{"formula": "YFeIn5", "sg": "P4/mmm", "xc": "r²SCAN", "transverse speed of sound in a polycrystal [km/s]": 2.208, "elastic Debye temperature [K]": 257.6}
{"formula": "Nb2MoAl", "sg": "P42/mmc", "xc": "PET-MAD-S 1.6 (machine-learned potential)", "transverse speed of sound in a polycrystal [km/s]": 2.938, "elastic Debye temperature [K]": 382.8}
{"formula": "Rb₂SnSb₂ (rubidium tin antimonide)", "sg": "Ibam", "xc": "GGA-PBEsol", "transverse speed of sound in a polycrystal [km/s]": 1.096, "elastic Debye temperature [K]": 105.3}
{"formula": "intermetallic Ta₂Co₉Ni", "sg": "P4/mmm", "xc": "GGA-PBEsol", "transverse speed of sound in a polycrystal [km/s]": 3.168, "elastic Debye temperature [K]": 469.3}
{"formula": "Ag₂Li₂TiS₄ (silver lithium titanium sulfide)", "sg": "Aem2", "xc": "PET-OMat-S (machine-learned potential)", "transverse speed of sound in a polycrystal [km/s]": 2.059, "elastic Debye temperature [K]": 246.0}
{"formula": "intermetallic Ta₂Ag", "sg": "Fmmm", "xc": "GGA-PBEsol", "transverse speed of sound in a polycrystal [km/s]": 1.987, "elastic Debye temperature [K]": 257.4}
{"formula": "intermetallic VAg₂", "sg": "Immm", "xc": "GGA-PBEsol", "remark": "not the ground state; doubtful", "transverse speed of sound in a polycrystal [km/s]": 2.454, "elastic Debye temperature [K]": 329.9}
{"formula": "fergusonite lutetium niobate", "xc": "r²SCAN", "transverse speed of sound in a polycrystal [km/s]": 2.901, "elastic Debye temperature [K]": 424.3}
{"formula": "Cd2HgZnS4", "sg": "P1", "xc": "Stillinger-Weber (force field)", "transverse speed of sound in a polycrystal [km/s]": 2.441, "elastic Debye temperature [K]": 282.6}
{"formula": "Li₃ClI₂", "sg": "Imm2", "xc": "GGA-PBEsol", "transverse speed of sound in a polycrystal [km/s]": 1.349, "elastic Debye temperature [K]": 149.4}
{"formula": "intermetallic EuCu", "sg": "P6₃/mmc", "xc": "GGA-PBEsol", "transverse speed of sound in a polycrystal [km/s]": 1.385, "elastic Debye temperature [K]": 155.6}
{"formula": "ordered Hf₀.₅Zr₀.₅OSe", "sg": "Pmm2", "xc": "GGA-PBEsol", "transverse speed of sound in a polycrystal [km/s]": 2.879, "elastic Debye temperature [K]": 353.9}